amorphous In-Ga oxide (In:Ga = 2:1), O atom (bonded to 4 In; 3.98 Å from the defect) at interstitial H (charge +1; as a hydroxyl; nearest metals In at 2.3 Å, In at 2.5 Å, In at 2.8 Å, In at 2.8 Å and In at 2.8 Å) by HSE06 on r²SCAN geometries (remark: such values missed their lab check; a learned potential made the glass) → quadrupole coupling C_Q of ¹⁷O 1.29 MHz